Task: estimate the HSE06+rVV10 on r2SCAN+rVV10 geometries result for one molybdenum atom on an unsupported hexagonal BN monolayer with a 21.8° tilt boundary of five- and seven-membered rings, with B-B bonds (remark: the same calculation in r2SCAN+rVV10 missed its lab check).
Answer: E_sheet + E_free atom − E_sheet+atom at the most stable site 0.61 eV, saddle-point energy for permeation relative to the free atom 2.67 eV, most favourable site energy, adatom on the perfect sheet taken as zero -0.38 eV and energy difference between the penetration transition state and an adatom on the pristine sheet, positive if the transition state is higher 2.90 eV

Task: estimate the transition-state theory on rev-vdW-DF2//r2SCAN+rVV10 result for the reaction B(CH3)3(g) → B(CH3)2* + CH3* (dissociative adsorption) at the two atoms of one dimer (bare Si and bare Si) on otherwise H-covered Si(001)-2×1 (2.36 nm² cell) (remark: r2SCAN+rVV10 missed its lab check on barriers).
Answer: log10(k_f/s⁻¹) at 800 °C starting from the adsorbed pre-reaction complex 11.3 and log10(k_f/s⁻¹) at 1000 °C starting from the adsorbed pre-reaction complex 11.4

Q: What does B2GP-PLYP-D3(BJ)//ωB97X-D3(BJ) give for the gas-phase dissociative ionization e⁻ + H2NCH2CH2NH2 → NH2CH2CH2NH + H⁺ + 2 e⁻ (parent molecule: ethylenediamine) (remark: this method's mean absolute error is over its lab check's limit)?
A: The thermodynamic energy threshold E_thr at 0 K is 17.69 eV.

Task: estimate the LAK on r2SCAN geometries result for an In atom (neighbours O at 2.16, 2.23, 2.25, 2.32 and 2.34 Å; nearest metal Ga at 2.97 Å; 2.08 Å from the defect) with the most spin in its sphere at an O vacancy (charge +1; the missing O was bonded to 3 In and 1 Ga; nearest metals In at 2.1 Å, In at 2.3 Å, Ga at 2.7 Å, In at 2.8 Å and In at 3.6 Å) in amorphous InGaZnO4 (cooled at 270 K/ps) (remark: not checked against measurements; a learned potential made the glass; it may ionize in a larger cell; the isotropic part lacks core polarization; this form is never the stable one in HSE06).
Answer: ¹¹⁵In Fermi contact hyperfine coupling 5251 MHz, A_min(¹¹⁵In) (hyperfine principal value of smallest magnitude) 5170 MHz, principal value of A(¹¹⁵In) with the second-largest magnitude 5173 MHz and strongest principal hyperfine coupling to the indium-115 nucleus 5411 MHz

Q: What does HSE06 give for Zn on Al's site in ScAl7N8 in Cm (an ordered alloy, on the 2a site with 4 N neighbours at a mean 1.91 Å) (remark: a further charge may be stable; not checked against measurements)?
A: The highest stable charge state is 0.00 e and the lowest value of q among the stable charge states is -1 e.

Q: What does rev-vdW-DF2 give for CH3N(CH)CH3 adsorbate on Ni-terminated δ-Ni2Si(100) (lattice axes b < a < c) (remark: this method missed its lab check)?
A: The formation energy taking CH4(g), NH3(g) and H2(g) as reference states is 2.63 eV.

Q: What does r2SCAN+rVV10 give for bare Si0.5Ge0.5(100), with buckled dimers (p(2×2)) (remark: one random arrangement of the alloy; a thin slab's edges, which may be those of its other face)?
A: The VBM energy with respect to the vacuum level is -5.27 eV and the conduction band minimum relative to the vacuum level is -4.82 eV.

Q: What does ωB97M-V//ωB97X-D3(BJ) give for the gas-phase dissociation Zr(OEt)2⁻ → Zr(OEt) + OEt⁻ (remark: not checked against measurements)?
A: The dissociation energy at 0 K is 3.91 eV.

Task: estimate the r2SCAN on r2SCAN+rVV10 geometries result for the reaction Al-O + H2O → Al-OH + H-O of one molecule with one Al-O bond in non-crystalline Al2O3 (3-bond average, typical sites) (remark: the same calculation in r2SCAN+rVV10 missed its lab check on reaction energies; a learned potential made the glass; the search is unsure in glasses with a metal; many such bonds gave no path; at some sites the attacked bond doesn't fully break; at some sites it includes a lasting rearrangement of the glass).
Answer: product-state energy with the free molecule plus empty glass as the zero of energy (negative = more stable) 0.78 eV

Q: What does ωB97M-V/SMD//B3LYP-D4 with no outer waters give for the aqueous conversion of [Co(C3H2O4)2(H2O)2]²⁻ (octahedral, quartet, ligand bound by 4 carboxyl O) to [Co(C3H2O4)2]²⁻ (tetrahedral, quartet, ligand bound by 4 carboxyl O) (balanced by liquid water; ligand, in any protonation state: malonate) (remark: not checked against measurements)?
A: The standard Gibbs energy change at 25 °C is 11.3 kJ/mol.

Task: estimate the r2SCAN result for the Al-N pair (Al on Ir's site and interstitial N) in Ir in Fm-3m (108-site supercell, 1.79 Å apart, sharing no host neighbours, N beside 3 Ir).
Answer: shortest N-Ir interatomic distance 1.93 Å

Task: estimate the ωB97M-V/C-PCM//B3LYP-D4 result for Si–F cleavage through H3PO4-assisted water attack on Si(OH)3-F in aqueous solution (associative pathway, 3 additional explicit waters, etchant concentration 1 mol/L) (remark: this method missed its lab check).
Answer: Gibbs free energy of association of the separated reactants into the reactant complex at 25 °C 9.7 kJ/mol, ΔG‡(TS1) vs. separated reactants (Si–O formation, 25 °C) 59.9 kJ/mol, Gibbs free energy of the first intermediate (adduct) relative to the separated reactants at 25 °C 52.4 kJ/mol, ΔG(IM2) relative to isolated reactants (adduct, T = 25 °C) 62.4 kJ/mol, G(TS3, Si-F breaking + H transfer) − G(separated reactants) at 25 °C 79.7 kJ/mol and ΔG_PC relative to isolated reactants (T = 25 °C) 58.0 kJ/mol

Q: What does rev-vdW-DF2 give for an ordered monolayer of the thiol C18H38S (R-SH → RS* + H*, R = octadecyl, H* on a surface anion) on bare rutile TiO2(110) (3.49 molecules per nm², 2 per cell) (remark: this kind of calculation missed its lab check; sensitive to the slab's thickness; such tilts were far too large; protons moved, so the layer isn't quite the equation's product)?
A: The average angle between the molecular tails and the surface normal is 54.5 °.

Task: estimate the LC-ωPBE-D3(BJ)/SMD//B3LYP-D4 result for F⁻-induced rupture of the Si–Si bond in the model silicon cluster SiH2(SiH3)-SiH3 in water with NH4⁺ present (associative mechanism, 3 additional explicit waters, preformed etchant complex at 1 mol/L) (remark: this method missed its lab check; no saddle was found, so a constrained structure stands in for it; in ωB97M-V/SMD it lies below a neighboring minimum, so is no barrier from that side).
Answer: ΔG(separated reactants → TS2) for Si–Si bond cleavage at 25 °C 114.1 kJ/mol

Task: estimate the r2SCAN + transition-state theory with a kT/h prefactor result for an O vacancy near the interface of SiO2 on a Si0.75Ge0.25(001) layer strained to the Si lattice (0.9 Å into the Si0.75Ge0.25 from interface 1, total charge 0, reaction: Si-Si + H2O → Si-OH + H-Si) (remark: one path at one site in one model; not checked against measurements).
Answer: common logarithm of the forward rate coefficient in s⁻¹, with zero-point correction, at 125 °C 2.3, common logarithm of the forward rate coefficient in s⁻¹, with zero-point correction, at 400 °C 6.9, zero-point-corrected log10 of the reverse reaction rate in s⁻¹ at 125 °C -7.4 and zero-point-corrected log10 of the reverse reaction rate in s⁻¹ at 400 °C 1.2

Q: What does r2SCAN give for CrB-type strontium monogermanide (geometry optimized at the r²SCAN level, axis convention c < a < b)?
A: The ⟨v_F⟩ is 5.70 ×10⁵ m/s.